{"formula": "Fe6GaSn", "sg": "P4/mmm", "case": "applied [100]–[001] shear of +2.25%", "xc": "PBEsol", "total magnetic moment per atom [μB/atom]": 1.68}
{"formula": "Al2Ga4N3PSb2", "sg": "Pm", "case": "uniaxially strained by +2.4% along [001], zero transverse strain", "xc": "PBEsol", "remark": "doubtful", "ΔE vs. the undeformed cell [meV per atom]": 4.717}
{"formula": "HfZrO4 (hafnium zirconate)", "sg": "Cmmm", "xc": "SevenNet-0+D3(BJ) (machine-learned potential)", "average volume per atom [Å3/atom]": 12.8}
{"formula": "cubic rubidium triiodoplumbate", "sg": "Pm-3m", "xc": "SevenNet-l3i5 (machine-learned potential)", "average volume per atom [Å3/atom]": 51.4}
{"formula": "CdZnSe2", "sg": "P-4m2", "case": "+3% biaxial strain in the (001) plane, other dimensions held", "xc": "r²SCAN+rVV10", "harmonic average of the effective mass of holes over crystal directions [m_e]": 0.241}
{"formula": "In3AlP2As2", "sg": "R3m", "case": "-0.75% uniaxial strain along [1-100]", "xc": "PBE", "CBM effective mass [m_e]": 0.03}
{"formula": "WSn2S3Se3", "sg": "P3m1", "xc": "LDA", "average volume per atom [Å3/atom]": 21.3}
{"formula": "RhCoPt2", "sg": "C2/m", "case": "+2% uniaxial strain along [001]", "xc": "r2SCAN", "total magnetic moment per atom [μB/atom]": 0.94}
{"formula": "C8Si7Sn", "sg": "P3m1", "case": "(0001) plane strained biaxially by +1.2%", "xc": "HSEsol", "computed minimum direct energy gap [eV]": 3.499}
{"formula": "zinc-blende InP", "sg": "F-43m", "case": "-1.5% uniaxial strain along [110], other dimensions held", "experiment": "unstrained InP (F-43m): band gap 1.3 eV (300 K)", "xc": "PBE", "computed energy band gap [eV]": 0.67}
{"formula": "Al5As6Ga", "sg": "Cm", "xc": "PBE", "lattice parameter a [Å]": 15.05, "unit-cell parameter b [Å]": 4.054, "cell length c [Å]": 9.670, "density ρ [g/cm3]": 3.827, "mean NN distance [Å]": 2.481, "β (conventional cell) [°]": 105.8}
{"formula": "Fe2SSe", "sg": "I212121", "case": "on the lattice of Mn2SSe", "xc": "PBE", "remark": "doubtful", "N(E) within ~0.4 eV of EF [states/eV per atom]": 1.359}